Simulation summary

* PbHfS3 (Pnma, orthorhombic): an optimally tuned hybrid (PBE-based, with a spin-orbit correction) computed excess of the least direct gap over the band gap, by the optimally tuned hybrid 0.21 eV
* RbNbSBr4 (C2, monoclinic): HSE06+D3 volume 29.7 Å³/atom
* Hf2Ni3Si (R-3m, rhombohedral), (0001) slab, ISPIN = 1: DFT-r2SCAN surface energy 2.17 J/m2
* AgBi24Te23Se24 (P1): r2SCAN+rVV10 volume 31.9 Å³/atom
* MgC20N2F28 (P-1, triclinic), Ga dopant on a C site: the study of a defect (r2SCAN+rVV10, against HSE06's band edges) defect's formation energy in mid-gap, under the growth that favours it 5.27 eV
* Y2IrGa8 (P4/mmm, tetragonal): DFT-r2SCAN energy of formation -0.58 eV/atom
* V2Ru3Be (P-3m1, trigonal): DFT-r2SCAN energy of formation -0.46 eV/atom
* Ca8La8Fe8Sn7GeO48 (P1): r2SCAN+U largest atomic moment 4.02 μB, magnetisation 0.00 T, lead of parallel spins over the best other order -21 meV per magnetic atom
* SnV4O12 (C2, monoclinic): DFT-r2SCAN depth of the self-trapped electron's level 1.19 eV, electron self-trapping energy 0.46 eV
* rhombohedral BiFeO3 (R3c): DFT-r2SCAN largest atomic moment 3.75 μB, magnetisation 0.00 T, lead of parallel spins over the best other order -280 meV per magnetic atom; vs experiment: ordered moment 3.75 μB (R3c, for Fe); BiFeO3 (rhombohedral R3c): saturation magnetisation 0.0149 T (film, 298 K, weak ferromagnetism, maximum field 30 kOe, substrate contribution subtracted, magnetic hysteresis loop)
* MgSnAsP (I212121), interstitial Cu: the study of a defect (r2SCAN+rVV10, against HSE06's band edges) defect's formation energy in mid-gap, under the growth that favours it 1.02 eV, interstitial's formation energy in mid-gap, from its element 0.85 eV
* AlB2-type BaGa2, (0001) slab: DFT-r2SCAN surface energy 0.85 J/m2
* Ba3Pt4Sb4 (Immm): r2SCAN+rVV10 bulk modulus 79 GPa
* CuI3 (P2/c, monoclinic): DFT-HSE06 computed band gap 1.01 eV
* Y12Ni6In (Im-3): r2SCAN+rVV10 shear modulus 30 GPa, Young's modulus 78 GPa
* CuGa5O8 (F-43m), interstitial Ni: DFT-r2SCAN (remark: with the framework broken) binding energy of one added Ni atom -3.02 eV